DFT results

formula	symmetry	system	method	ΔE_f [eV]
ZnCd5S6	Pm, monoclinic	neutral interstitial cadmium, 24-atom simulation cell, with respect to the elemental phases	MACE-MPA-0 (machine-learned potential)	2.42